Calculated properties

HSE06 hybrid DFT gives aluminum- and yttrium-doped Pca2_1 Hf₀.₅Zr₀.₅O₂ with the two dopants on 6.25% and 6.25% of the cation sites respectively and 3.12% of the O sites vacant for charge compensation (fully relaxed Hf₁₄Zr₁₄Al₂Y₂O₆₂ supercell, one special quasi-random structure) (remark: not checked against measurements) a calculated band gap (counting any defect levels) of 5.20 eV.
DFT-LDA gives perovskite CaTiO3 with 1 Y for Ti and 1 interstitial H in 8 formula units (lowest arrangement found, stress-free, space group P1) (remark: not checked against measurements) a calculated band gap of 2.42 eV.
r2SCAN+rVV10 predicts that ZrO₂:La (6.25 cat%) in the monoclinic P21/c phase with compensating V_O on 1.56% of sites (polar-phase (001) in-plane lattice, ε∥ = -1%, this phase in its lowest-energy epitaxial orientation, single quasirandom Zr₃₀La₂O₆₃ supercell) (remark: not checked against measurements) has a calculated band gap (counting any defect levels) of 4.00 eV.
DFT-LDA gives Ruddlesden-Popper Ca2HfO4 ((001) film at -2% biaxial strain, space group Pbca) (remark: not checked against measurements) a calculated band gap of 4.43 eV.
HSE06 on r2SCAN+rVV10 geometries gives Sn:HfO₂ in the antipolar Pbca phase, 25 cation% Sn (fully relaxed Hf₂₄Sn₈O₆₄ supercell, one special quasi-random structure) (remark: not checked against measurements) a calculated band gap (counting any defect levels) of 4.97 eV.
r2SCAN meta-GGA predicts that wurtzite Al0.75Sc0.25N with Lu on 2.08% of the cation sites (stress-free, one quasi-random Al35Sc12LuN48 cell) (remark: the same calculation in HSE06 missed its lab check) has a calculated band gap (counting any defect levels) of 3.96 eV.
HSE06 on r2SCAN+rVV10 geometries predicts that polar orthorhombic (Pca21) Hf0.25Zr0.75O2 with Ce on 6.25% of the cation sites (stress-free, one quasi-random Zr23Hf7Ce2O64 cell, lowest unconstrained path found for polarization reversal in 32 formula units) has a calculated band gap (at the transition state) of 4.09 eV.
HSE06 on r2SCAN+rVV10 geometries gives polar orthorhombic (Pca21) ZrO2 with Gd on 6.25% of the cation sites and compensating vacancies on 1.56% of the O sites ((111) film at +2% biaxial strain, one quasi-random Zr30Gd2O63 cell, uniform polarization reversal with oxygen crossing the cation planes, through Pbcm) (remark: 4f levels left out) a calculated band gap (at the transition state) of 4.77 eV.
HSE06 on r2SCAN+rVV10 geometries predicts that zinc blende Al0.75Sc0.25N with Mg on 4.17% of the cation sites and O on 4.17% of the anion sites (stress-free, one quasi-random Al34Sc12Mg2N46O2 cell) (remark: this method missed its lab check) has a calculated band gap (counting any defect levels) of 3.91 eV.
GGA-PBEsol gives tetragonal (P42/nmc) HfO2 with Y on 6.25% of the cation sites and Ta on 6.25% of the cation sites (clamped to the polar phase's (001) plane at 0% biaxial strain, in its own lowest orientation, one quasi-random Hf28Y2Ta2O64 cell) (remark: not checked against measurements; the tetragonal cell is distorted, and is tetragonal only on average) a calculated band gap (counting any defect levels) of 3.87 eV.
HSE06 on r2SCAN+rVV10 geometries gives wurtzite-type AlN with erbium substituted on 50% of the cation sites (fully relaxed Al₂₄Er₂₄N₄₈ supercell, one special quasi-random structure) (remark: this method missed its lab check; 4f levels left out) a calculated band gap (counting any defect levels) of 3.54 eV.
GGA-PBEsol predicts that polar orthorhombic (Pca21) ZrO2 with Ti on 6.25% of the cation sites (clamped to the polar phase's (111) plane at +2% biaxial strain, in its own lowest orientation, one quasi-random Zr30Ti2O64 cell) (remark: not checked against measurements) has a calculated band gap (counting any defect levels) of 3.04 eV.